Calculated properties

Q: What does r2SCAN with HSE06 band edges give for a Si-site vacancy in Sr3Ta6Si4O26 (P-62m, no. 189)?
A: The trap level E_t − E_v (3−/4−) is 2.48 eV and the trap depth E_c − E_t (3−/4−) is 2.23 eV.

Q: What does r²SCAN give for the (2 0 1) facet of SnNb5Se8 (C2/m, no. 12) (terminated by half a layer of Sn over Se)?
A: The azimuthally averaged tensile surface stress is 0.2 N/m.

Task: estimate the r²SCAN result for a substitutionally disordered alloy of Pt2Al0.75In2.25 (P-3m1, no. 164).
Answer: atomic volume 19 Å³/atom

Q: What does HSE give for the (1 0 0) facet of cubic strontium metagermanate (terminated by GeO2 over SrO, from the bulk band edges)?
A: The electron affinity is 5.4 eV.

Task: estimate the r2SCAN with HSE06 band edges result for a N-site vacancy in MgAl2SiN4 (I-42m, no. 121).
Answer: zero-phonon transition energy for electron capture by the q = +2 defect 3.43 eV, relaxation energy for electron capture in charge state +2 1.03 eV, average phonon energy for electron capture in charge state +2 63 meV, lower-bound estimate of the Huang–Rhys parameter S for electron trapping in charge state +2 16.4, classical NMP barrier (e⁻ capture, initial charge state +2) 1.41 eV and emission peak energy for radiative electron capture in charge state +2 2.40 eV

Task: estimate the HSE result for a defect pair of a Cu interstitial and a substitutional Sc impurity at the Hf site in monoclinic hafnium(IV) oxide.
Answer: pairing energy ((Sc_{Hf}–Cu_{i})^•• from Sc_{Hf}′ + Cu_{i}^•••, energy released on pairing) 1.19 eV, pairing energy ((Sc_{Hf}–Cu_{i})^• from Sc_{Hf}′ + Cu_{i}^••, energy released on pairing) 0.90 eV, pairing energy ((Sc_{Hf}–Cu_{i})^× from Sc_{Hf}′ + Cu_{i}^•, energy released on pairing) 0.51 eV and pairing energy ((Sc_{Hf}–Cu_{i})′′ from Sc_{Hf}′ + Cu_{i}′, energy released on pairing) 0.12 eV

Task: estimate the HSE result for the (0 0 1) facet of Sr3In2O6 (I4/mmm, no. 139) (terminated by O over Sr, from the bulk band edges).
Answer: electron affinity 3.0 eV

Q: What does HSE give for a Ge-site vacancy in lithium orthogermanate (Li4GeO4) (Cmcm, no. 63) (remark: further charges may be stable)?
A: The trap level E_t − E_v (2−/4−) is 4.42 eV and the trap depth E_c − E_t (2−/4−) is 1.77 eV.

Task: estimate the HSE result for a substitutional vanadium impurity at the Hf site in Hf3GeO8 (I-42m, no. 121) (4d site at (0, 0.5, 0.25)).
Answer: trap level E_t − E_v (2−/3−) 5.76 eV and trap depth E_c − E_t (2−/3−) 0.62 eV

Q: What does r²SCAN give for the (02-21) facet of Sr3EuRhO6 (R-3c, no. 167) (terminated by O (out of SrEuO2) over O, Sr2Rh, O, O and SrEuO2 and, on the other side, terminated by O over SrEuO (out of SrEuO2) and O)?
A: The average surface energy is 1.34 J/m2 and the directionally averaged mean tensile surface stress f is 0.3 N/m.

Task: estimate the r²SCAN result for the (1 0 1) facet of SrRu2Zn2B (P4/mmm, no. 123) (terminated by half a layer of RuB over Zn).
Answer: E_vac − E_F 4.0 eV

Task: estimate the r2SCAN+rVV10 result for a dilute Pd dopant in mercury(II) telluride (HgTe) (F-43m, no. 216) (remark: it replaces Hg; with a chemical potential of -0.32 eV for the replaced atom).
Answer: heat of solution ΔH_sol from the pure element 0.34 eV

Task: estimate the HSE result for the (1 1 0) facet of Be2Ge2As3P (C2, no. 5) (terminated by half a layer of As over Be, from the bulk band edges).
Answer: E_vac − E_VBM 5.0 eV

Q: What does r²SCAN give for the (111) surface of Ru2FeAl (Fm-3m) (ending in half a plane of Al over Ru)?
A: The Δz of surface Al (positive away from the slab center) is -0.20 Å.

Task: estimate the r²SCAN result for the (0001) facet of K3YV2O8 (P-3m1, no. 164) (terminated by half a layer of K over O, from the bulk band edges).
Answer: E_vac − E_VBM 6.4 eV

Task: estimate the HSE result for the (011) surface of weberite-type La3TaO7 (Cmcm) (ending in O over 2 O, from the bulk band edges).
Answer: electron affinity 1.4 eV

Q: What does r2SCAN with HSE06 band edges give for a substitutional F impurity at the O site in GeTa2O6 (Cc, no. 9) (4a site (0.42, 0.42, 0.08), most favorable growth conditions for the defect) (remark: further charges may be stable)?
A: The formation energy (charge +1, Fermi level at VBM) is -1.23 eV and the formation energy (charge 0, Fermi level at VBM) is 1.62 eV.

Q: What does r²SCAN give for the (1 0 0) facet of Sc3CuS (Cmcm, no. 63) (terminated by Sc3CuS over Sc3CuS)?
A: The Δz of surface Sc (positive away from the slab center) is -0.16 Å, the Δz of surface Cu (positive away from the slab center) is -0.19 Å and the Δz of surface S (positive away from the slab center) is 0.17 Å.

Task: estimate the r2SCAN with HSE06 band edges result for a substitutional Sm impurity at the K site in K2MgH4 (I4/mmm, no. 139) (μ_i fixed by the host's decomposition phases).
Answer: formation energy (charge +2, Fermi level at VBM) -4.83 eV, formation energy (charge +1, Fermi level at VBM) -1.33 eV, formation energy (charge 0, Fermi level at VBM) 2.57 eV, formation energy (charge -1, Fermi level at VBM) 7.13 eV and formation energy (charge -2, Fermi level at VBM) 12.32 eV

Task: estimate the r²SCAN result for the (1 0 0) facet of Zr5Al3 (I4/mcm, no. 140) (terminated by Zr over Al).
Answer: Δz of surface Zr (positive away from the slab center) -0.26 Å

Q: What does r²SCAN give for BaRhF6 (R-3m)?
A: The net magnetization is 0.1 Bohr magnetons per atom.

Task: estimate the r2SCAN with HSE06 band edges result for antisite In on the Ag sublattice in delafossite silver indium oxide (remark: further charges may be stable).
Answer: unpaired-spin count for q = +2 0.00, unpaired-spin count for q = +1 1 and unpaired-spin count for q = 0 0.00

Task: estimate the r²SCAN result for the (0 1 0) facet of CaAlO(BO3) (Ccc2, no. 37) (terminated by O over Ca).
Answer: calculated electronic band gap of the surface 5.33 eV

Task: estimate the r²SCAN result for the (0 0 1) facet of Ba8IrPt2Au (Cmmm, no. 65) (terminated by Pt over 2 Ba).
Answer: E_vac − E_F 2.4 eV